First-principles data

[LAK on r2SCAN geometries] amorphous In-Ga-Zn oxide (In:Ga:Zn = 1:1:4), Ga atom (bonded to 5 O; 3.67 Å from the defect) at an O vacancy holding one H (charge +1; as H on metal; the missing O was bonded to 1 In and 3 Zn; nearest metals Zn at 1.9 Å, Zn at 1.9 Å, Zn at 1.9 Å, In at 2.4 Å and Zn at 3.4 Å) (remark: such values missed their lab check; a learned potential made the glass): ⁷¹Ga NMR quadrupolar coupling parameter C_Q = -12.9 MHz
[r2SCAN] (Li, Ti)-codoped w-AlN with Li on 4.17% and Ti on 8.33% of cation sites, stress-free, one quasi-random Al42Ti4Li2N48 cell (remark: the same calculation in r2SCAN+rVV10 missed its lab check): electromechanical coupling factor kt² = 7.6 %
[r2SCAN+rVV10] NO on Te's site in free-standing monolayer 2H-MoTe2 (remark: such values missed their lab check): trap level Et − Ev (0/+) = 0.05 eV, trap depth Ec − Et (0/+) = 1.12 eV, ε(+1/0) − E_vac = -5.03 eV, trap level Et − Ev (-/0) = 0.75 eV, trap depth Ec − Et (-/0) = 0.43 eV, ε(0/-1) − E_vac = -4.33 eV
[r2SCAN+rVV10] α-cristobalite SiO2(101) with 4.9 single silanols per nm², band of the Si-O stretch of OH bonded to Si (mixed with the motion of the slab's own bonds; the higher in wavenumber of 2 such; one mode per cell) at the reacting site after the step Hf-O-H* + ZrCl4 → Hf-O-ZrCl3* + HCl (earlier: HfCl4 binds at O-H and loses Cl as HCl, then H2O replaces the grafted group's Cl with OH, releasing HCl (three times)), 1.6 nm² cell (remark: the product may have lower forms): average length of the stretching bonds = 1.616 Å, longitudinal Cartesian force constant between the bonded atoms = 28.9 eV/Å², relative contribution of the named vibration to the band = 59 %
[r2SCAN-D4//ωB97X-D3(BJ)] the reactant complex of the gas-phase reaction HfCp2Cl2 + cyclo[OSiH2OSiH2OSiH2] → Hf(OSiH2OSiH2OSiH2Cl)Cp2Cl, singlet; second reactant: a molecular model of a siloxane ring of three Si; surface modeled: silica (remark: not checked against measurements): enthalpy relative to the separated reactants at 298 K = -21.4 kJ/mol
[transition-state theory on rev-vdW-DF2//r2SCAN+rVV10] a-Si3N4 with an areal density of 4.3 per nm² for NH2 and 4.3 per nm² for NH, reaction Ru(C6H6)(chd) → Ru(C6H6)* + chd (Ru(C6H6)(chd) = (benzene)(1,3-cyclohexadiene)ruthenium) at a full inhibitor layer of acetic acid (bound by AcOH + NH2* → C2H3O2* + NH3; 4.3 per nm²), less one molecule per cell,, 1.16 nm² cell, gas at 10 Pa (remark: not checked against measurements; from a constrained structure, not a true saddle; its edge-sharing tetrahedra may be unusually reactive; one patch of a glass that a learned potential made; the constraint may raise the top; the slab has a lower form; with estimated vibrations): log10 of the forward rate constant from the adsorbed state (s⁻¹) at 250 °C = -19.9
[r2SCAN+rVV10] free-standing wurtzite (P6_3mc) AlN(0001) slab with 4 cation layers, 2×2 cell, with 3 × (OH⁻ added on the positive face and H⁺ added on the negative face) per 33 Å² cell (remark: not checked against measurements): percentage change from bulk in the separation of cation layers 1 and 2 (labelled from the positively polarised face) = 11.9 %, percentage change from bulk in the separation of cation layers 2 and 3 (labelled from the positively polarised face) = 0.1 %, percentage change from bulk in the separation of cation layers 3 and 4 (labelled from the positively polarised face) = 0.5 %
[r2SCAN] Ni2Al3 (P-3m1), diffusion of interstitial C (remark: not checked against measurements): activation energy for migration in the (001) plane neglecting zero-point energy = 0.52 eV, Em in the (001) plane (incl. ZPE) = 0.49 eV
[LAK on r2SCAN geometries] amorphous In-Zn oxide (In:Zn = 1:3), Zn atom (bonded to 4 O; 3.27 Å from the defect) at interstitial H (charge -1; as H on metal; nearest metals Zn at 1.6 Å, Zn at 1.7 Å, In at 2.7 Å, Zn at 2.7 Å and In at 2.8 Å) (remark: such values missed their lab check; a learned potential made the glass; usually not the lowest form at this charge): ⁶⁷Zn NQCC (C_Q) = 35.6 MHz
[HSE06] polar orthorhombic (Pca21) ZrO2 with La on 3.12% of the cation sites, Y on 3.12% of the cation sites and compensating vacancies on 1.56% of the O sites, stress-free, one quasi-random Zr30LaYO63 cell (remark: not checked against measurements): K_VRH = 197 GPa, shear modulus G (VRH) = 100 GPa
[HSE06 (partly with r2SCAN force constants) + T-matrix and Boltzmann transport] zinc-blende gallium(III) phosphide, N dopant on a P site (N_P), neutral (remark: the same calculation in r2SCAN missed its lab check): defect concentration at which κ_latt(300 K) is 10% below its defect-free value = 2.8e+19 cm^-3, defect concentration at which κ_latt(300 K) is 50% below its defect-free value = 4.1e+20 cm^-3
[r2SCAN+rVV10//rev-vdW-DF2] *SiBrI3 → *SiBrI2 + *I on Mo3Si(110) (Si-terminated) (remark: not checked against measurements): energy change of the surface reaction, each species adsorbed on its own = -0.56 eV